CuAl2-type iron distannide by mBEEF (remark: not the ground state; doubtful: it includes the strain energy of another functional's geometry) -> enthalpy of formation 0.02 eV/atom